## TiIrSi in Pnma, orthorhombic, dilute Ta impurity
DFT (r2SCAN) results
enthalpy of solution of Ta: -1.14 eV
solution energy of Ta at the solubility limit: 0.04 eV
misfit volume of Ta: 0.7 Å^3

## Ti<sub>2</sub>CN in R-3m, rhombohedral, dilute Ta impurity
DFT (r2SCAN) results
enthalpy of solution of Ta: -1.16 eV
solution energy of Ta at the solubility limit: 0.43 eV
misfit volume of Ta: 2.6 Å^3

## orthorhombic Y<sub>3</sub>Ge<sub>5</sub>, dilute Ta impurity
DFT (PBEsol) results
enthalpy of solution of Ta: 0.51 eV
solution energy of Ta at the solubility limit: 1.43 eV
misfit volume of Ta: -14.4 Å^3

## B2 ruthenium monosilicide, dilute Ta impurity
DFT (r2SCAN) results
enthalpy of solution of Ta: -0.56 eV
solution energy of Ta at the solubility limit: 0.54 eV
misfit volume of Ta: 8.0 Å^3

## AlHf4N3 in P63/mmc, dilute Ta solute
DFT (r2SCAN) results
enthalpy of solution of Ta: 0.60 eV
solution energy of Ta at the solubility limit: 0.78 eV
misfit volume of Ta: -3.1 Å^3

## ordered W<sub>0.75</sub>Mo<sub>0.25</sub> in Fm-3m, cubic, dilute Ta impurity
DFT (r2SCAN) results
enthalpy of solution of Ta: -0.60 eV
solution energy of Ta at the solubility limit: 0.01 eV
misfit volume of Ta: 1.6 Å^3

## Zr<sub>2</sub>CN in R-3m, rhombohedral, dilute Ta impurity
DFT (r2SCAN) results
enthalpy of solution of Ta: -0.93 eV
solution energy of Ta at the solubility limit: 0.50 eV
misfit volume of Ta: -3.8 Å^3

## V<sub>3</sub>GaC in Cmcm, orthorhombic, dilute Ta impurity
DFT (r2SCAN) results
enthalpy of solution of Ta: -0.05 eV
solution energy of Ta at the solubility limit: 0.30 eV
misfit volume of Ta: 4.5 Å^3